{"compound": "NbAu2", "space_group": "I4/mmm, tetragonal", "method": "PET-OMat-S (machine-learned potential)", "remark": "without LO-TO splitting", "ω_max(Γ) [cm⁻¹]": 193}
{"compound": "RuPdO4", "space_group": "Cmmm, orthorhombic", "method": "DFT (PBEsol)", "remark": "without LO-TO splitting", "ω_max(Γ) [cm⁻¹]": 709}
{"compound": "Ag9Cu", "space_group": "P4/m", "method": "DFT (PBEsol)", "remark": "without LO-TO splitting", "ω_max(Γ) [cm⁻¹]": 182}
{"compound": "Ti2Mo2N3", "space_group": "I4/mmm, tetragonal", "method": "DFT (PBEsol)", "remark": "without LO-TO splitting", "ω_max(Γ) [cm⁻¹]": 670}
{"compound": "Hf2Pd3Ag", "space_group": "P4mm, tetragonal", "method": "PET-OMat-S (machine-learned potential)", "remark": "without LO-TO splitting", "ω_max(Γ) [cm⁻¹]": 178}
{"compound": "Sc3GeTe2", "space_group": "C2/c, monoclinic", "method": "PET-OMat-S (machine-learned potential)", "remark": "without LO-TO splitting", "ω_max(Γ) [cm⁻¹]": 226}
{"compound": "Rh2Pd7", "space_group": "P-31m, trigonal", "method": "DFT (PBEsol)", "remark": "without LO-TO splitting", "ω_max(Γ) [cm⁻¹]": 216}
{"compound": "SrFe2NAs", "space_group": "Cmcm", "method": "DFT (PBEsol)", "remark": "without LO-TO splitting", "ω_max(Γ) [cm⁻¹]": 861}
{"compound": "BaVF6", "space_group": "R-3", "method": "PET-OMat-S+D3(BJ) (machine-learned potential)", "remark": "without LO-TO splitting", "ω_max(Γ) [cm⁻¹]": 579}
{"compound": "Pt4Pd5Ge4", "space_group": "I4/m, tetragonal", "method": "DFT (PBEsol)", "remark": "without LO-TO splitting", "ω_max(Γ) [cm⁻¹]": 233}
{"compound": "Nb2VSi2", "space_group": "P4/mbm, tetragonal", "method": "DFT (PBEsol)", "remark": "without LO-TO splitting", "ω_max(Γ) [cm⁻¹]": 493}
{"compound": "YAuCuIn", "space_group": "F-43m, cubic", "method": "PET-MAD-S 1.6 (machine-learned potential)", "remark": "without LO-TO splitting", "ω_max(Γ) [cm⁻¹]": 158}
{"compound": "MgRh2Ni", "space_group": "I-4m2, tetragonal", "method": "SevenNet-l3i5 (machine-learned potential)", "remark": "without LO-TO splitting", "ω_max(Γ) [cm⁻¹]": 274}
{"compound": "CoPtGe4", "space_group": "R-3m, rhombohedral", "method": "PET-OMat-S (machine-learned potential)", "remark": "without LO-TO splitting", "ω_max(Γ) [cm⁻¹]": 228}
{"compound": "BaMo3Te3", "space_group": "P6_3/m, hexagonal", "method": "PET-MAD-S 1.6 (machine-learned potential)", "remark": "without LO-TO splitting", "ω_max(Γ) [cm⁻¹]": 236}
{"compound": "CsAlSe2", "space_group": "Ama2, orthorhombic", "method": "PET-MAD-S 1.6+D3(BJ) (machine-learned potential)", "remark": "without LO-TO splitting", "ω_max(Γ) [cm⁻¹]": 454}